NbVO5 [Pnma, #62] was studied in r2SCAN+U, where its compression modulus equals 40 GPa.